{"formula": "KCaLaF6", "sg": "P-6", "xc": "HSE06 hybrid DFT", "calculated Eg (direct) [eV]": 9.40}
{"formula": "Li3InO3", "sg": "P-31c", "xc": "HSE06 hybrid DFT", "calculated Eg (direct) [eV]": 4.77}
{"formula": "sodium trichloride (NaCl3)", "sg": "Pnma", "xc": "HSE06 hybrid DFT", "calculated Eg (direct) [eV]": 3.96}
{"formula": "tellurium tetrafluoride (TeF4)", "sg": "P212121", "xc": "HSE06 hybrid DFT", "calculated Eg (direct) [eV]": 5.79}
{"formula": "barium holmium tantalate (Ba2HoTaO6)", "sg": "I4/m", "xc": "HSE06 hybrid DFT", "remark": "4f levels left out", "calculated Eg (direct) [eV]": 5.09}
{"formula": "MgV2O5", "sg": "Cmcm", "xc": "r2SCAN+rVV10", "calculated Eg (direct) [eV]": 1.67}
{"formula": "Cs3Co2(ClO4)Cl6", "sg": "Cmm2", "xc": "r2SCAN meta-GGA", "calculated Eg (direct) [eV]": 1.61}
{"formula": "BaThBr6", "sg": "C2/m", "xc": "HSE06 hybrid DFT", "calculated Eg (direct) [eV]": 4.30}
{"formula": "Zn2(OH)4·5H2O", "sg": "C2", "xc": "r2SCAN+rVV10", "calculated Eg (direct) [eV]": 4.07}
{"formula": "BiCu3I6", "sg": "P-31m", "xc": "HSE06 hybrid DFT", "calculated Eg (direct) [eV]": 2.25}
{"formula": "BaSrRhH5", "sg": "P4/nmm", "xc": "HSE06 hybrid DFT", "calculated Eg (direct) [eV]": 0.90}
{"formula": "Li5TlSe3", "sg": "Cm", "xc": "HSEsol", "calculated Eg (direct) [eV]": 1.98, "density [g/cc]": 4.31, "energy above the convex hull of competing phases [meV atom⁻¹]": 82}